| Formula | Theory | Remark | Result |
|---|---|---|---|
| amorphous hafnium tantalum zirconium lead oxide (Ta/(Hf+Ta+Zr+Pb) = 0.17, Zr/(Hf+Ta+Zr+Pb) = 0.17, Pb/(Hf+Ta+Zr+Pb) = 0.05) | r2SCAN+rVV10 | a learned potential made the glass | harmonic heat capacity (100 K) 0.124 J/(g K); harmonic heat capacity (150 K) 0.183 J/(g K); harmonic heat capacity (200 K) 0.229 J/(g K); harmonic heat capacity (250 K) 0.264 J/(g K); harmonic heat capacity (300 K) 0.289 J/(g K); harmonic heat capacity (400 K) 0.322 J/(g K) |
| W₂NiP metallic glass | r2SCAN | a learned potential made the glass | harmonic heat capacity (500 K) 0.211 J/(g K); harmonic heat capacity (600 K) 0.213 J/(g K) |
| a-HfLaON (23 at.% Hf, 16 at.% La, 43.3 at.% O and 17.7 at.% N) | r2SCAN+rVV10 | a learned potential made the glass | harmonic heat capacity (100 K) 0.131 J/(g K); harmonic heat capacity (150 K) 0.185 J/(g K); harmonic heat capacity (200 K) 0.225 J/(g K); harmonic heat capacity (250 K) 0.253 J/(g K); harmonic heat capacity (300 K) 0.274 J/(g K); harmonic heat capacity (400 K) 0.299 J/(g K) |
| a-Te-Ge-P (18 at.% Ge and 7 at.% P, balance Te) | r2SCAN+rVV10 | a learned potential made the glass | harmonic heat capacity (100 K) 0.177 J/(g K); harmonic heat capacity (150 K) 0.199 J/(g K); harmonic heat capacity (200 K) 0.209 J/(g K); harmonic heat capacity (250 K) 0.214 J/(g K); harmonic heat capacity (300 K) 0.217 J/(g K); harmonic heat capacity (400 K) 0.220 J/(g K) |
| amorphous hafnium yttrium tantalum oxide (Y/(Hf+Y+Ta) = 0.34, Ta/(Hf+Y+Ta) = 0.1) | r2SCAN+rVV10 | a learned potential made the glass | harmonic heat capacity (500 K) 0.362 J/(g K); harmonic heat capacity (600 K) 0.373 J/(g K) |
| Ir-Ti-Zr metallic glass (33 at.% Ti and 28 at.% Zr, balance Ir) | r2SCAN | a learned potential made the glass | harmonic heat capacity (100 K) 0.145 J/(g K); harmonic heat capacity (150 K) 0.176 J/(g K); harmonic heat capacity (200 K) 0.191 J/(g K); harmonic heat capacity (250 K) 0.199 J/(g K); harmonic heat capacity (300 K) 0.203 J/(g K); harmonic heat capacity (400 K) 0.208 J/(g K) |
| a-Se-Ge-Sb (16 at.% Ge and 13 at.% Sb, balance Se) | r2SCAN+rVV10 | a learned potential made the glass | harmonic heat capacity (500 K) 0.293 J/(g K); harmonic heat capacity (600 K) 0.295 J/(g K) |
| a-SiYON (22.7 at.% Si, 14.5 at.% Y, 54 at.% O and 8.8 at.% N) | r2SCAN+rVV10 | a learned potential made the glass | harmonic heat capacity (100 K) 0.214 J/(g K); harmonic heat capacity (150 K) 0.331 J/(g K); harmonic heat capacity (200 K) 0.426 J/(g K); harmonic heat capacity (250 K) 0.502 J/(g K); harmonic heat capacity (300 K) 0.563 J/(g K); harmonic heat capacity (400 K) 0.652 J/(g K) |
| a-SiMgON (24.2 at.% Si, 17.5 at.% Mg, 43.1 at.% O and 15.2 at.% N) | r2SCAN+rVV10 | a learned potential made the glass | harmonic heat capacity (100 K) 0.252 J/(g K); harmonic heat capacity (150 K) 0.424 J/(g K); harmonic heat capacity (200 K) 0.569 J/(g K); harmonic heat capacity (250 K) 0.687 J/(g K); harmonic heat capacity (300 K) 0.783 J/(g K); harmonic heat capacity (400 K) 0.922 J/(g K) |
| amorphous C51H49 at 1.626 g/cm³ | r2SCAN+rVV10 | a learned potential made the glass | harmonic heat capacity (100 K) 0.308 J/(g K); harmonic heat capacity (150 K) 0.515 J/(g K); harmonic heat capacity (200 K) 0.716 J/(g K); harmonic heat capacity (250 K) 0.918 J/(g K); harmonic heat capacity (300 K) 1.12 J/(g K); harmonic heat capacity (400 K) 1.51 J/(g K) |
| a-Se-Ge-Sb (35 at.% Ge and 14 at.% Sb, balance Se) | r2SCAN+rVV10 | a learned potential made the glass | harmonic heat capacity (500 K) 0.296 J/(g K); harmonic heat capacity (600 K) 0.298 J/(g K) |
| a-SiSrON (38.3 at.% Si, 2.4 at.% Sr, 19.5 at.% O and 39.7 at.% N) | r2SCAN+rVV10 | a learned potential made the glass | harmonic heat capacity (500 K) 0.902 J/(g K); harmonic heat capacity (600 K) 0.966 J/(g K) |
| amorphous tantalum titanium oxide (Ta₀.₉Ti₀.₁O₂.₄₅) | r2SCAN+rVV10 | a learned potential made the glass | harmonic heat capacity (100 K) 0.133 J/(g K); harmonic heat capacity (150 K) 0.195 J/(g K); harmonic heat capacity (200 K) 0.243 J/(g K); harmonic heat capacity (250 K) 0.279 J/(g K); harmonic heat capacity (300 K) 0.307 J/(g K); harmonic heat capacity (400 K) 0.344 J/(g K) |
| amorphous tantalum yttrium titanium oxide (Y/(Ta+Y+Ti) = 0.35, Ti/(Ta+Y+Ti) = 0.06) | r2SCAN+rVV10 | a learned potential made the glass | harmonic heat capacity (500 K) 0.396 J/(g K); harmonic heat capacity (600 K) 0.409 J/(g K) |
| amorphous silicon boron magnesium oxide (B/(Si+B+Mg) = 0.22, Mg/(Si+B+Mg) = 0.1) | r2SCAN+rVV10 | a learned potential made the glass; the cells have voids | harmonic heat capacity (100 K) 0.285 J/(g K); harmonic heat capacity (150 K) 0.440 J/(g K); harmonic heat capacity (200 K) 0.571 J/(g K); harmonic heat capacity (250 K) 0.681 J/(g K); harmonic heat capacity (300 K) 0.775 J/(g K); harmonic heat capacity (400 K) 0.920 J/(g K) |
| a-B₀.₈₀₈N₀.₁₉₂:H (27 at.% H, 2.428 g/cm3) | r2SCAN+rVV10 | a learned potential made the glass; the glass is under strong stress; the alloy has partly unmixed | harmonic heat capacity (100 K) 0.147 J/(g K); harmonic heat capacity (150 K) 0.346 J/(g K); harmonic heat capacity (200 K) 0.580 J/(g K); harmonic heat capacity (250 K) 0.821 J/(g K); harmonic heat capacity (300 K) 1.05 J/(g K); harmonic heat capacity (400 K) 1.44 J/(g K) |